crystal, space group, case, method, remark, result
clean Pd(111), -, "ordered monolayer of the thiol C12H26S (R-SH → RS* + ½ H2, R = dodecyl), 1-molecule cell, 5.09 molecules/nm²", rev-vdW-DF2, not checked against measurements; r2SCAN+rVV10's magnetism here may be an artefact, "reaction energy per molecule (from the uncoated surface and the gas, negative if favourable) -2.34 eV; reaction energy per area (from the uncoated surface and the gas, negative if favourable) -11.9 eV/nm²; work function of the uncoated surface 5.60 eV"
the reaction SiH3Cl* → SiH3* + Cl* on Si-terminated CoSi2(111) precovered with 9.9 Cl per nm², -, 1.12 nm² cell, RPBE//rev-vdW-DF2, "the surface itself rearranges; the layer has a lower arrangement that the search missed; the saddle has no imaginary mode on a rigid slab; the layer rearranges into a higher form than its reference, and a lower one may exist; may include a further rebuilding of the surface; DFT didn't follow the whole path; the reactant is unbound in this method, so this means little", activation barrier from the adsorbed reactant 5.19 eV
cassiterite (SnO2), -, "gallium atom occupying a tin lattice site paired with an indium atom occupying a tin lattice site (Ga_Sn–In_Sn), charge -1, spin 1/2, about Cs symmetry, nucleus: Sn with 6 O at 2.01 to 2.16 Å, 2.16 Å from the atom with the most spin", PBEsol on HSE06 geometries, the isotropic part lacks core polarization, isotropic ¹¹⁹Sn hyperfine coupling a 171 MHz; axial ¹¹⁹Sn hyperfine coupling b (A∥ = a + 2b) 4.79 MHz
wurtzite GaN, P63mc, "interstitial Rh, charge 0, spin 1/2, about C1 symmetry, nucleus: N with 3 Ga at 1.85 to 2.10 Å and 1 Rh at 1.92 Å, 1.92 Å from the atom with the most spin", hybrid DFT (HSE06), -, principal ¹⁴N hyperfine value (smallest in size) -2.68 MHz; principal ¹⁴N hyperfine value (middle in size) -3.02 MHz; principal ¹⁴N hyperfine value (largest in size) 35.6 MHz; core-polarization part of the isotropic ¹⁴N hyperfine coupling -13.0 MHz
hydroxylated α-Al2O3(0001) slab carrying 15.3 bridging OH groups per square nanometer of surface, -, "Al atom (in C6H14AlO2; bonded to 2 O, and to 3 O of the surface) of the adsorbed product of the step O-H* + Al(OiPr)3 → O-Al(OiPr)2* + iPrOH, adsorbed at a surface density of 0.73 × 10¹⁴ per cm²", r²SCAN ΔSCF on r²SCAN+rVV10 geometries, not checked against measurements; the product may have lower forms, core-level Al 2p3/2 binding-energy shift (relative to Al bonded to 3 O in gaseous Al(OiPr)3) -1.96 eV; initial-state part of the Al 2p3/2 shift (relative to Al bonded to 3 O in gaseous Al(OiPr)3) -1.00 eV; final-state (screening) part of the Al 2p3/2 shift (relative to Al bonded to 3 O in gaseous Al(OiPr)3) -0.96 eV
gaseous SeMe(OtBu), -, name: (tert-butoxo)(methyl)selenium, binary-encounter-Bethe (BEB) theory on G0W0 levels//ωB97X-D3(BJ), not checked against measurements, total electron-impact ionization cross section at 70 eV 21.1 Å²; total electron-impact ionization cross section at 100 eV 20.4 Å²; total electron-impact ionization cross section at 200 eV 16.0 Å²; total electron-impact ionization cross section at 500 eV 9.30 Å²; total electron-impact ionization cross section at 1000 eV 5.61 Å²
"intermediate, Si-O cleavage in SiH2(GeH3)-OH by H2O (aq), cluster model of SiGe", -, "3 further explicit waters, in pure water, associative path; at this point: adduct", B3LYP-D4/C-PCM, -, Si-O distance (bond to the leaving group) 1.717 Å
decomposition of adsorbed Ru(cyclo[CCHCHCHCH]) to an adsorbed ruthenium atom and adsorbed cyclo[CCHCHCHCH] on the RuAl(110) surface terminated by both aluminum and ruthenium, -, -, harmonic transition-state theory on r²SCAN+rVV10//rev-vdW-DF2, "the same calculation in rev-vdW-DF2 missed its lab check on barriers; no saddle, and the path may rise further; the slab's lower magnetic state isn't used", "log10 of the backward rate constant in s⁻¹ (300 °C, per site at unit coverages) 6.7"
hydrogen interstitial defect in amorphous In-Ga-Zn oxide of metal composition In:Ga:Zn = 1:1:4, -, 156-atom model no. 6, DD-PBE0 + transition-state theory with r²SCAN prefactors, "a learned potential made the glass; the activation energy is too high, to judge by measurements", "log10 of the diffusivity's Arrhenius prefactor in cm²/s (charge +1, 100 to 400 °C) -0.9"
Ti2AlN, P63/mmc, Fe migration by the interstitial mechanism, optB86b-vdW on r²SCAN geometries, -, magnetic moment of Fe (at the transition state) 1.32 μB
4H-SiC, "P63mc, hexagonal", "platinum atom occupying a silicon lattice site (Pt_Si), 4H, Si(h) site, q = +2", r²SCAN + T-matrix, not checked against measurements; the defect's scattering is probably a little low; a charged defect's resonance can depend on the cell's size, "lowest resonant phonon-scattering frequency (sharp or broad, from the scattering phase shifts) 3.3 THz"
gaseous RhO(EtCp), -, -, ωB97X-D3(BJ), -, dipole moment 5.11 D
interstitial Pd in amorphous Si3N4, -, "total cell charge 0, mean over cells of the lowest-energy site", PBEsol on r²SCAN geometries, not checked against measurements; a learned potential made the glass; the guest binds to a flaw of the glass in some cells; the glass settled further in some cells, solution energy (against bulk Pd) 1.05 eV; solution energy (against a free Pd atom) -3.40 eV
Al2O3 on cation-terminated In0.5Ga0.5As(001), -, Al atom (bonded to 4 O at 1.75 to 1.80 Å; 2.0 Å from the defect's centre; 3.4 Å into the amorphous Al2O3 from the interface) at an O vacancy (charge +2; 1.7 Å into the amorphous Al2O3 from the interface) in a stack, HSE06 ΔSCF, atoms' shifts narrowly missed their lab check; one small model of the interface; the alloy is an ordered stand-in; the frozen core made Al's shifts 12% off in test molecules, core-level Al 2p binding-energy shift (relative to the same atom without the defect) 1.52 eV
Ta2N, "P-31m, trigonal", "Ar trapped at a vacancy of N, lowest of the inequivalent N sites, Ar coordinated by 4 Ta and 2 N, host Ta relaxed off the lattice sites", DFT (r2SCAN), "not checked against measurements; the lowest interstitial has a host atom off its site, which may take a high barrier to reach; in the undisturbed crystal it would dissolve less, bind to vacancies more strongly and perhaps move faster", "binding energy of interstitial Ar to the vacancy (positive if they attract, without zero-point energy) 1.23 eV; binding energy of interstitial Ar to the vacancy (positive if they attract, with zero-point energy) 1.23 eV"
TiB2, P6/mmm, "interstitial C, most stable site, C next to 2 B, host B displaced off the lattice sites", DFT (r2SCAN), -, shortest C-B distance 1.36 Å; distance of C from the nearest ideal B site (a vacated one) 0.87 Å
interstitial H close to the interface of HfO2 on the In-terminated (001) surface of InP, -, "6.2 Å into the InP from interface 2, the lower cation-terminated (001) face of InP against HfO2, bonded to 1 P at charge +1, bonded to 1 In at charge -1, Fermi level at the VBM of InP, against H2 molecules", DFT (r2SCAN), one site in one model; not checked against measurements, formation energy (charge 0) 1.62 eV
tetragonal SrTiO3, "I4/mcm, tetragonal", "gold atom occupying a titanium lattice site (Au_Ti), M_tot = 0 μ_B at q = -1, M_tot = 1 μ_B at q = -2", HISS, one charge is never the lowest (negative U); depends on the cell's size; may include a distortion of the host itself; such values missed their lab check, emission width at 0 K (hole capture at charge -2) 0.57 eV
BN, F-43m, "Cu on B's site, charge +1, spin 3/2, about Td symmetry, nucleus: N with 3 B at 1.54 Å and 1 Cu at 1.80 Å, 1.8 Å from the atom with the most spin, mean of 4 alike", r²SCAN on HSE06 geometries, in a test radical the isotropic part was over 25% off the all-electron value, isotropic ¹⁴N hyperfine coupling a 8.16 MHz; axial ¹⁴N hyperfine coupling b (A∥ = a + 2b) 5.97 MHz
one Cs atom on free-standing monolayer 1H-TaS2 with O in place of one S of the upper face, -, where it lands from below, rev-vdW-DF2, the same calculation in r2SCAN+rVV10 missed its lab check, height above the sheet's mid-plane -4.30 Å
GeSe2 in non-crystalline form, -, "reaction Ge-Se + HBr → Ge-Br + H-Se of one molecule with one Ge-Se bond, site-averaged over 3 representative bonds", r²SCAN+rVV10, this method missed its lab check on reaction energies; a learned potential made the glass; at some sites the attacked bond doesn't fully break, "reaction energy (from the free gas and the empty glass, negative if favourable) 0.36 eV"
amorphous gallium-zinc oxide (2:1 Ga:Zn), -, "O atom (neighbours Ga at 1.81 Å (which has 4 O), Zn at 1.88 Å (4 O), Ga at 1.88 Å (3 O); 2.51 Å from the defect) at an O vacancy with one H 3.0 Å away (charge 0; as H on metal; the missing O was bonded to 2 Ga and 2 Zn; the metals nearest to the vacant site are Ga at 1.9 Å, Zn at 2.1 Å, Ga at 2.1 Å, Zn at 3.2 Å and Ga at 3.2 Å)", DFT (r2SCAN), a learned potential made the glass; this form is never the stable one in HSE06, net s spin on the atom (in its PAW sphere) 0.002 electrons; net p spin on the atom (in its PAW sphere) 0.033 electrons
am-Ga2O3, -, "O atom (bonded to 3 Ga at 1.82 to 1.98 Å), quenched, defect-free, sample ID 8", DFT (r2SCAN), such values missed their lab check; a learned potential made the glass, quadrupole coupling C_Q of ¹⁷O 5.77 MHz; field-gradient asymmetry η 0.88
β-Si3N4, -, "carbon atom occupying a silicon lattice site paired with a titanium atom occupying a silicon lattice site (C_Si–Ti_Si), spin magnetic moments of 0 and 1 μB in charge states -2 and -3, respectively, metastable in charge state -2", HISS, it has rearranged away from the named sites, mass-weighted displacement ΔQ between the charge states (-2/-3) 1.12 amu^½ Å; largest displacement of an atom between the charge states (-2/-3) 0.10 Å
monoclinic ZrO2, -, "aluminum atom occupying a zirconium lattice site paired with a tantalum atom occupying a zirconium lattice site (Al_Zr–Ta_Zr), lowest-energy configuration for each charge state", hybrid DFT (HSE06), the supercell may bias an open shell's anisotropy; its two charges lie on unlike sites or axes; not checked against measurements, transition level above the valence band top at a hydrostatic volume change of -1.5% (0/-1) 4.885 eV; transition level above the valence band top at a hydrostatic volume change of +1.5% (0/-1) 4.820 eV; transition level above the valence band top at -2% biaxial strain in the (001) plane (0/-1) 4.979 eV; transition level above the valence band top at +2% biaxial strain in the (001) plane (0/-1) 4.786 eV; transition level above the valence band top at -1% strain under uniaxial stress along [100] (0/-1) 4.895 eV; transition level above the valence band top at +1% strain under uniaxial stress along [100] (0/-1) 4.793 eV
α-cristobalite SiO2(101) with 4.9 single silanols per nm², -, "band of the bend of OH bonded to Si (the higher in wavenumber of 2 such; one mode per cell) at the reacting site after the step Ge-O-H* + Hf(NMe2)4 → Ge-O-Hf(NMe2)3* + HNMe2 (earlier: GeCl4 binds at O-H and loses Cl as HCl, then H2O replaces the grafted group's Cl with OH, releasing HCl (three times)), 1.6 nm² cell", r²SCAN+rVV10, not checked against measurements; the product may have lower forms, "infrared intensity (per cell, field normal to the surface) 140 km/mol"
Ta4N5, "I4/m, tetragonal", "C trapped at a vacancy of Ta, C adjacent to 1 N, with N of the host shifted off the regular lattice sites", RPBE on rescaled r²SCAN geometries, not checked against measurements; a site further from the vacancy may bind it more, "binding energy of interstitial C to the vacancy (positive if they attract, without zero-point energy) 0.28 eV; binding energy of interstitial C to the vacancy (positive if they attract, with zero-point energy from r2SCAN) 0.27 eV"
amorphous InGaZnO4 capped with amorphous Al2O3, -, "O vacancy with added 2 Cl (charge 0; 0.9 Å into the amorphous InGaZnO4 from the interface; nearest its centre are Al at 1.3 Å, O at 1.3 Å and O at 1.9 Å) in a stack", PBEsol on HSE06 geometries, atoms' shifts narrowly missed their lab check; one small model of the interface; includes a wider rearrangement of the stack, initial-state Al 2p binding-energy shift caused by the defect (one atom 1.3 Å from the defect's centre) 0.41 eV; initial-state O 1s binding-energy shift caused by the defect (one atom 1.3 Å from the defect's centre) 0.13 eV; initial-state O 1s binding-energy shift caused by the defect (one atom 1.9 Å from the defect's centre) 0.40 eV; initial-state Zn 2p binding-energy shift caused by the defect (one atom 2.1 Å from the defect's centre) -0.07 eV; initial-state O 1s binding-energy shift caused by the defect (one atom 2.6 Å from the defect's centre) 0.32 eV; initial-state Al 2p binding-energy shift caused by the defect (one atom 3.0 Å from the defect's centre) 0.23 eV
"amorphous mixed oxide of indium, gallium and zinc in the atomic proportions 2:3:1", -, "In atom (with a share of the trapped electrons; neighbours O at 2.11, 2.18 and 2.21 Å; nearest metal Ga at 2.63 Å; 3.56 Å from the defect) at interstitial H (charge -1; as a hydroxyl; nearest metals Zn at 2.3 Å, Zn at 2.4 Å, Ga at 2.5 Å, Ga at 2.6 Å and Zn at 2.7 Å)", DFT (r2SCAN), "such values missed their lab check, which had only other elements; a learned potential made the glass; metals trap two of the electrons, and in HSE06 such forms are almost never as stable as charge +1", quadrupole coupling C_Q of ¹¹⁵In -330 MHz; field-gradient asymmetry η 0.46
SiO2 on Si0.75Ge0.25(110) strained to Si, -, O atom (bonded to 2 H at 0.97 to 1.03 Å and 1 Si at 1.76 Å; bonded to the added H; 5.8 Å into the amorphous SiO2 from the interface) at interstitial H (charge +1; 4.9 Å into the amorphous SiO2 from the interface) in a stack, hybrid DFT (HSE06), one small model of the interface, intrinsic-atomic-orbital (IAO) charge of O (ground state) -0.67 e
Ti3SiC2, "P63/mmc, hexagonal", osmium atom occupying a silicon lattice site (Os_Si), DFT (r2SCAN), -, Bader charge of Os -1.58 e; magnetic moment of Os 0 μB; relaxation volume 6.6 Å³; shortest Os-Si distance 2.70 Å; shortest Os-Ti distance 2.76 Å
"the second intermediate in the aqueous cleavage of the Ge-Ge bond of Ge(OH)2-Ge on an edge of a ten-atom cage cut from germanium and capped with H, as on a (100) face (a cluster model of germanium) by OH⁻", -, "3 further explicit waters, etchant at 1 mol/L, associative path; at this point: with the bond broken and a new group on the center", ωB97M-V/SMD//B3LYP-D4, -, intrinsic atomic orbital charge on the central Ge 1.36 e; intrinsic atomic orbital charge on the leaving Ge -0.39 e